{"compound": "a-InGaZnO4 (cooling rate 270 K/ps)", "system": "In atom (neighbours O at 2.05, 2.10, 2.21, 2.25 and 2.26 Å; nearest metal Ga at 3.01 Å; 4.67 Å from the defect) at an O vacancy holding one H (charge 0; as H on metal; the missing O was bonded to 1 In and 3 Zn; nearest metals Zn at 1.9 Å, Zn at 2.1 Å, Zn at 2.3 Å, In at 2.5 Å and Ga at 3.7 Å)", "method": "r2SCAN", "remark": "a learned potential made the glass; the structure isn't a minimum in HSE06; this form is never the stable one in HSE06", "net s spin on the atom (in its PAW sphere) [electrons]": 0.008, "net p spin on the atom (in its PAW sphere) [electrons]": 0.006, "net d spin on the atom (in its PAW sphere) [electrons]": 0.004}